First-principles data

beta-Si$_{3}$N$_{4}$ [No. 176], phosphorus dopant on a nitrogen site, N(6h) site, q = 0, P relaxed off-center, defect concentration 1×10²⁰ cm⁻³ | r2SCAN + T-matrix and Boltzmann transport (remark: this method missed its lab check; this method makes the pure crystal's conductivity far too high) | mean inverse phonon lifetime at 2 THz from the defect mass difference alone: 0.051 ns⁻¹ | mean inverse phonon lifetime at 3 THz from the defect mass difference alone: 0.46 ns⁻¹ | mean inverse phonon lifetime at 4 THz from the defect mass difference alone: 1.2 ns⁻¹ | mean inverse phonon lifetime at 6 THz from the defect mass difference alone: 26 ns⁻¹ | mean inverse phonon lifetime at 8 THz from the defect mass difference alone: 36 ns⁻¹ | mean inverse phonon lifetime at 12 THz from the defect mass difference alone: 28 ns⁻¹
amorphous phase of In-Ga-Zn-O with 3:1:2 cation stoichiometry, O atom (bonded to 2 In and 1 Ga; 3.82 Å from the defect) at interstitial H (charge -1; as a hydroxyl; nearest metals Zn at 2.3 Å, Zn at 2.5 Å, In at 2.6 Å, In at 2.6 Å and In at 2.9 Å) | LAK on r2SCAN geometries (remark: such values missed their lab check; a learned potential made the glass; it may ionize in a larger cell; metals trap two of the electrons, and in HSE06 such forms are almost never as stable as charge +1; the sign means little, as η is near 1) | oxygen-17 quadrupolar coupling C_Q: 4.82 MHz
adsorbed B2 on Si-terminated NiSi$_{2}$(111) | rev-vdW-DF2 (remark: this method missed its lab check) | formation energy relative to BH$_{3}$(g) and H$_{2}$(g): -0.05 eV
wurtzite GaN [P63mc], interstitial Ru, net spin 0 μB at charge +2 and 1 μB at charge +1 | HISS + one-dimensional multiphonon theory with HSE06 coupling (remark: one charge is never the lowest (negative U); from an extrapolated curve; other routes probably dominate; such values missed their lab check badly, and real capture can be far faster) | electron-capture cross section of the +2 charge state at 300 K, direct multiphonon process: 2.3e-14 cm²
AlCl3 adsorbed on chlorinated α-Al2O3(0001), with 5.1 terminal Cl and 5.1 bridging OH per nm², coverage 0.73 per nm², intact | ωB97M-V//r2SCAN+rVV10 (remark: not checked against measurements; counts from the monomer, though the vapour can be largely dimers) | ΔE$_{ads}$ (negative means binding): -0.77 eV
B2 LuMg [Pm-3m], r2SCAN structure | DFT-PBEsol | Fermi velocity averaged over the Fermi surface: 4.63 ×10⁵ m/s
isolated system of one neutral chromium atom and one neutral antimony atom, lowest-energy electronic state found | scalar-relativistic r2SCAN | HOMO eigenvalue at an interatomic distance of 1.3 Å: -4.42 eV | HOMO eigenvalue at an interatomic distance of 1.4 Å: -4.15 eV | HOMO eigenvalue at an interatomic distance of 1.5 Å: -3.93 eV | HOMO eigenvalue at an interatomic distance of 1.6 Å: -4.18 eV | HOMO eigenvalue at an interatomic distance of 1.8 Å: -4.60 eV | HOMO eigenvalue at an interatomic distance of 2 Å: -5.02 eV
aqueous conversion of [Zr(H3SiO4)(OH)3(H2O)2] (distorted octahedral, singlet, ligand bound by 1 O, protonated at O ×3) to [Zr(H3SiO4)(OH)3(H2O)3] (capped trigonal prismatic, singlet, ligand bound by 1 O, protonated at O ×3), balanced by liquid water; ligand, in any protonation state: silicate | ωB97M-V/SMD//B3LYP-D4 with no outer waters (remark: not checked against measurements) | change in standard Gibbs free energy at 25 °C: 44.0 kJ/mol
one Ca atom on unsupported monolayer h-BN with one missing N atom, at its adsorption site for approach from above, sheet supercell of 71 atoms | HSE06+rVV10 on r2SCAN+rVV10 geometries | HOMO energy relative to the vacuum level on the atom's side: -3.55 eV | lowest unoccupied level relative to vacuum on the atom side: -2.39 eV
gas-phase ion-pair formation e⁻ + MgCl(NHMe) → MgCl⁻ + NHMe⁺ (rearranged) + e⁻ | CCSD(T)//ωB97X-D3(BJ) (remark: not checked against measurements) | E$_{th}$ (thermochemical, 0 K): 7.58 eV
Cl-doped β-Ga$_{2}$O$_{3}$ (C2/m, 1.11% of O sites substituted, 6.3×10²⁰ cm⁻³), periodic array of neutral dopants, site beside 3 Ga (1 of them tetrahedral), at the undoped r2SCAN lattice, no spin-orbit coupling | DFT-r2SCAN (remark: the same calculation in HSE06 missed its lab check) | Burstein–Moss shift of the undoped host at the same electron concentration in the rigid-band approximation: 0.845 eV | m*$_{opt}$ (undoped host, rigid bands, same electron concentration): 0.390 m_0 | bare plasma frequency ω$_{p}$ of the pristine host under rigid-band n-type doping to the same carrier density: 1.50 eV
low-density a-InGaZnO$_{4}$ (ρ = 5.24 g/cm³), O atom (bonded to 1 In, 1 Ga and 2 Zn at 1.91 to 2.17 Å), pristine, quenched model 6 | HSE06 on r2SCAN geometries (remark: such values missed their lab check; a learned potential made the glass; the sign means little, as η is near 1) | oxygen-17 quadrupolar coupling C_Q: 2.89 MHz
zinc-blende AlAs [F-43m], Ba on Al's site | DFT-HSE06 (remark: not checked against measurements) | zero-phonon line for hole capture in charge state -1: 1.16 eV | reorganisation energy λ for hole capture by a centre of charge -1: 0.27 eV | mean phonon energy of the q → q + 1 hole-capture transition with q = -1: 27 meV | Huang–Rhys factor S (lower bound, hole capture, q = -1): 10.0 | classical energy barrier for hole capture by multiphonon emission at charge -1: 0.72 eV | free-to-bound emission peak (radiative hole capture, initial q = -1): 0.89 eV
reaction MoOCl4(g) + 4 SiH3CH3(g) → MoSi2(s) + 2 SiCl2(g) + CO(g) + 15/2 H2(g) + 3 CH3(g) | r2SCAN+rVV10//rev-vdW-DF2 (remark: this method missed its lab check, putting depositions too far uphill) | ΔE$_{rxn}$ (electronic): 8.09 eV | free energy change of the reaction at 200 °C, 1 bar of each gas: 2.02 eV | free energy change of the reaction at 300 °C, 1 bar of each gas: 0.95 eV | free energy change of the reaction at 400 °C, 1 bar of each gas: -0.13 eV
a single Ta adatom on Cu(111) | r2SCAN+rVV10 (remark: this method missed its lab check on metal adatoms) | energy change on adsorbing an isolated atom on the surface (negative if bound): -4.079 eV
wurtzite BeO, phosphorus dopant on a beryllium site | DD-RSH-CAM (remark: the host's gap may be too wide) | (3+/+) charge transition level above the VBM: 6.08 eV | (3+/+) charge transition level below the CBM: 5.60 eV | (-/2-) charge transition level above the VBM: 8.01 eV | (-/2-) charge transition level below the CBM: 3.66 eV | (2-/3-) charge transition level above the VBM: 8.38 eV | (2-/3-) charge transition level below the CBM: 3.29 eV